When a single H trapped at an O vacancy in amorphous In–Ti–O with an In:Ti cation ratio of 5:1 (two H–Ti bonds (1.85 Å, 1.91 Å), first O neighbour of H at 2.33 Å, defect in the -1 charge state) is calculated with r²SCAN (remark: a learned potential made the glass; this method's wavenumbers just missed their lab check), the highest harmonic wavenumber of H is 1557 cm-1 and the Bader charge of H is -0.58 e.
When the band of the Mo-O stretch of O bonded to C and three Mo (mixed with the skeletal bend at Mo bonded to 10 Mo and O; the lower in wavenumber of 2 such; one mode per cell) at the reacting site before the step OMe* + H* → MeOH (earlier: MeOH dissociates at a bond to H) on Mo(110) with no preadsorbed species (in-plane cell area of 1.1 nm²) is calculated with PBEsol (remark: not checked against measurements), the infrared intensity (per cell, field normal to the surface) is 0.1 km/mol.
We ran HSE06 on an added Zn atom (bonded to 4 O at 1.89 to 2.24 Å; 0.2 Å into the amorphous InGaZn4O7 from the interface) at Zn on Al's site (charge -1; 0.2 Å into the amorphous InGaZn4O7 from the interface) in a stack of amorphous Al2O3/amorphous InGaZn4O7 heterostructure (remark: one small model of the interface) and found that its intrinsic-atomic-orbital (IAO) charge of Zn (ground state) is 1.52 e.
When an O atom (bonded to 3 In and 1 Ga at 1.86 to 2.34 Å) in amorphous ternary oxide containing indium and gallium in a mole ratio of 1 to 2 (defect-free quenched configuration #7) is calculated with HSE06 on r2SCAN geometries (remark: such values missed their lab check; a learned potential made the glass), the quadrupole coupling C_Q of ¹⁷O is -2.49 MHz.
We ran ωB97X-D3(BJ) on gaseous Sc(CH3CH2O)Br2 and found that its dipole moment is 3.84 D.
We ran harmonic transition-state theory on r2SCAN+rVV10//rev-vdW-DF2 on the surface reaction Si3H8* + Cl* ⟶ SiH3SiH2SiH2* + HCl* over Si-terminated NbSi2(10-12) with 9.1 nm⁻² of preadsorbed Cl (in-plane cell area 1.53 nm²) (remark: the same calculation in rev-vdW-DF2 missed its lab check on clean surfaces' barriers; the surface itself rearranges; an adsorbed state may be short-lived; it may split as it lands; the layer rearranges into a higher form than its reference, and a lower one may exist; the layer has a lower arrangement that the search missed; the barrier may be too high, as the path starts above the reactants' lowest state; the search may have missed a lower arrangement of the layer; may include a further rebuilding of the surface) and found that its log10 of the forward rate constant in s⁻¹ (200 °C, per site at unit coverages) is -16.2, its log10 of the forward rate constant in s⁻¹ (300 °C, per site at unit coverages) is -11.4 and its log10 of the forward rate constant in s⁻¹ (400 °C, per site at unit coverages) is -8.0.
When an Al atom (bonded to 1 F at 1.95 Å and 8 Ti at 2.72 to 3.19 Å; bonded to the added F; in the electrode's outer plane) at F on O's site (1.8 Å into the amorphous HfO2 from the electrode's outer plane) in a stack of Ti3AlC(001)/amorphous HfO2/Ti3AlC(001) is calculated with r2SCAN ΔSCF (remark: atoms' shifts narrowly missed their lab check; one small model of the interface; the stack's own moments are left out), the core-level Al 2p binding energy (from the Fermi level, calibrated to one measured line) is 72.96 eV.
We ran r²SCAN on diffusion of the pair of substitutional Cl and a vacancy on Si sites along the (110) twin boundary in MnP-type NiSi (remark: not checked against measurements) and found that its segregation energy from the same defect in bulk NiSi (negative if bound) is -1.29 eV.
When Ge on Y's site next to N on O's site in cubic Y2O3 in Ia-3 (charge -1, spin 1/2, on the Y site with 6 O at a mean 2.28 Å, about C1 symmetry, nucleus: O with 1 Ge at 1.91 Å and 3 Y at 2.32 to 2.40 Å, 1.91 Å from the atom with the most spin) is calculated with HSE06 (remark: this charge is never the stable one), the isotropic ¹⁷O hyperfine coupling a is -59.3 MHz, the axial ¹⁷O hyperfine coupling b (A∥ = a + 2b) is -12.5 MHz, the quadrupole coupling eQVzz/h of ¹⁷O is -4.13 MHz, the field-gradient asymmetry η is 0.38, the net spin on the atom (in its Voronoi cell) is 0.078 electrons and the net s spin on the atom (in its PAW sphere) is 0.007 electrons.
We ran a mean-field microkinetic model on rev-vdW-DF2 (worse than guessing on published processes) on thermal ALD of Cu on Cu(111) from [Cu(Me-amd)]2, then chd (doses: 10 Pa for 2 s then 100 Pa for 10 s, with 5 s purges, Me-amd: N,N'-dimethylacetamidinate, chd: 1,3-cyclohexadiene) (remark: this model missed its lab check; the precursor already loosens a ligand as it lands; the model has no sink for the precursor's carbon, so any that stays limits growth; unlimited, CVD-like growth from an endless supply of gas, with solid C favoured) and found that its net Cu growth per cycle (400 °C) is 240000 atoms/nm².
When an ordered monolayer of the phosphonic acid C11H25O3P (R-PO(OH)2 → RPO3H* + ½ H2, R = undecyl) on bare (111)-oriented nickel surface (packing density 4.81 molecules/nm², 1 per supercell) is calculated with optB88-vdW on rev-vdW-DF2 geometries (remark: this kind of calculation missed its lab check; such changes were mostly too negative; noisy by about 0.05 eV), the change in work function on coating is -1.28 eV.
When the band of the antisymmetric N-C stretch of CH3 bonded to N (mixed with the rock of CH3 bonded to N; 3 modes per cell) at the reacting site before the step O-Mo(NMe2)3* → O-MoH(NMe2)2* + MeN=CH2 (earlier: Mo(NMe2)4 binds at O-H and loses NMe2 as HNMe2) on hydroxylated (101) face of α-cristobalite SiO2 with 4.9 OH nm⁻² present as single silanols (in-plane cell area of 1.6 nm²) is calculated with PBEsol (remark: such values missed their lab check in r2SCAN+rVV10), the harmonic wavenumber (intensity-weighted mean) is 1156 cm-1.
When adsorbed HCO on Ru(10-15) with preadsorbed CO at 8.9 per nm² (in-plane cell area 1.35 nm²) is calculated with rev-vdW-DF2 (remark: this method missed its lab check on clean surfaces; the layer rearranges into a higher form than its reference, and a lower one may exist; the search may have missed a lower arrangement of the layer), the formation energy (against CH4(g), H2O(g) and H2(g)) is 1.37 eV and the change in adsorption energy from the clean surface (positive if weaker) is 0.74 eV.
We ran r²SCAN on Ta_W-H_i in 2H-tungsten diselenide in P63/mmc, No. 194 (2H polytype, at the measured lattice, charge 0, atom: Se with 2 W at 2.54 Å and 1 Ta at 2.55 Å, 2.5 Å from the defect) and found that its Bader charge of Se (ground state) is -0.62 e and its change in the Bader charge of Se (from the perfect crystal) is -0.08 e.
When an O atom (bonded to 2 Ga and 1 Zn at 1.82 to 1.98 Å) (the lower in coupling of 2 such) in amorphous ternary oxide containing gallium and zinc in a mole ratio of 2 to 1 (defect-free quenched configuration #8) is calculated with HSE06 on r2SCAN geometries (remark: such values missed their lab check; a learned potential made the glass), the quadrupole coupling C_Q of ¹⁷O is 5.49 MHz.
When near-interface N_O in an a-Al2O3/a-In3GaZn2O8 stack (2.4 Å into the amorphous In3GaZn2O8 from interface 1, at a site bonded to 2 Ga + 1 Zn, Fermi level at the VBM of amorphous In3GaZn2O8, against N2 molecules and O2 molecules) is calculated with HSE06 (remark: one site in one model; includes a wider rearrangement of the stack; not converged with the cell's size; not checked against measurements), the formation energy (charge +3) is -0.78 eV and the formation energy (charge +1) is 3.06 eV.
When Co_i in zinc-blende Si0.5Ge0.5 (an ordered alloy, charge +1, spin 1, about Td symmetry, nucleus: Ge with 4 Si at 2.40 Å, 4.86 Å from the atom with the most spin, mean of 4 alike) is calculated with PBEsol on HSE06 geometries (remark: the isotropic part lacks core polarization), the isotropic ⁷³Ge hyperfine coupling a is 1.62 MHz and the axial ⁷³Ge hyperfine coupling b (A∥ = a + 2b) is 0.03 MHz.
When Hf on In's site next to Zn on In's site in bixbyite In2O3 in Ia-3 (charge +1, spin 1/2, on the In site with 6 O at a mean 2.19 Å and the In site with 6 O at a mean 2.19 Å, about C1 symmetry, nucleus: Zn with 6 O at 2.06 to 2.31 Å, part of the defect, 2.08 Å from the atom with the most spin) is calculated with HSE06 (remark: a lower, rearranged state exists; the isotropic part lacks core polarization), the principal ⁶⁷Zn hyperfine value (smallest in size) is -49.7 MHz, the principal ⁶⁷Zn hyperfine value (middle in size) is -53.2 MHz and the principal ⁶⁷Zn hyperfine value (largest in size) is -62.4 MHz.
We ran r²SCAN on a Ga atom (bonded to 4 O; 2.83 Å from the defect) at interstitial H (charge +1; as a hydroxyl; nearest metals Ga at 2.4 Å, Ga at 2.5 Å, Ga at 2.6 Å, Ga at 2.8 Å and Ga at 3.1 Å) in amorphous ternary oxide containing indium and gallium in a mole ratio of 1 to 5 (remark: such values missed their lab check; a learned potential made the glass; includes a lasting rearrangement of the glass) and found that its quadrupole coupling C_Q of ⁷¹Ga is 16.9 MHz and its field-gradient asymmetry η is 0.47.
When Be_Al-Li_Al in wurtzite aluminum nitride in P63mc, No. 186 (most stable configuration of each charge state) is calculated with r²SCAN (remark: the spin is unsure; not checked against measurements), the relaxation volume (charge 0) is -0.2 Å³, the slope of the formation energy with tensile biaxial strain in the (001) plane (charge 0) is -9 meV/%, the slope of the formation energy with tensile strain under uniaxial stress along [100] (charge 0, minimum over orientations) is -13 meV/% and the slope of the formation energy with tensile strain under uniaxial stress along [100] (charge 0, maximum over orientations) is 7 meV/%.
When C_O in A-type lanthanum(III) oxide (spin-polarized, total moment 0 μB at charge state +6 and 1 μB at charge state +5, not the lowest-energy structure but a metastable one at charge state +5) is calculated with r²SCAN (remark: it has rearranged away from the named sites; one charge is never the lowest (negative U); an unsure charge correction; one vibration describes it poorly; the host also self-traps holes; such barriers missed their lab check, and real ones can be far lower), the classical capture barrier from the configuration-coordinate curves (hole capture at charge +5) is 0.86 eV and the Marcus capture barrier (hole capture at charge +5) is 0.39 eV.
We ran HSE06 on a regular As-As bond with added S near the interface of Al2O3 on As-terminated In0.5Ga0.5As(001) (d = 1.2 Å into In0.5Ga0.5As, interface 1: upper As-term. In0.5Ga0.5As(001)/Al2O3) (remark: one site in one model; the passivant doesn't stay bonded at the defect) and found that its net spin moment (charge state 0) is 0.00 μB, its length of the S atom's shortest bond, to Al (charge state 0) is 2.332 Å and its intrinsic atomic orbital (IAO) charge of the S atom (charge state 0) is -0.36 e.
We ran LAK on r2SCAN geometries on a Zn atom (bonded to 4 O; 2.61 Å from the defect) at an O vacancy with one H 2.9 Å away (charge -1; as H on metal; the missing O was bonded to 1 Ga and 2 Zn; the metals nearest to the vacant site are Ga at 1.5 Å, Zn at 1.7 Å, Zn at 1.8 Å, Zn at 2.7 Å and Ga at 3.3 Å) in non-crystalline In–Ga–Zn oxide with [In]:[Ga]:[Zn] = 1:3:6 (remark: such values missed their lab check; a learned potential made the glass; metals trap two of the electrons, and in HSE06 such forms are almost never as stable as charge +1) and found that its quadrupole coupling C_Q of ⁶⁷Zn is 28.7 MHz.
We ran HSE06 ΔSCF on r2SCAN geometries on an O atom (neighbours Ga at 1.95 Å (which has 3 O), In at 2.14 Å (5 O), In at 2.15 Å (6 O), In at 2.36 Å (6 O); 3.03 Å from the defect) at an O vacancy holding one H (charge +1; as H on metal; the missing O was bonded to 1 In, 1 Ga and 2 Zn; nearest metals Ga at 1.9 Å, Zn at 2.3 Å, In at 2.5 Å, Zn at 2.6 Å and Ga at 3.2 Å) in non-crystalline In–Ga–Zn oxide with [In]:[Ga]:[Zn] = 3:2:1 (remark: not checked against measurements; a learned potential made the glass; includes a lasting rearrangement of the glass; without the cell's charged background, about 0.2 eV higher per unit of positive charge) and found that its core-level O 1s binding-energy shift (relative to its element's mean in the defect-free film) is 0.82 eV.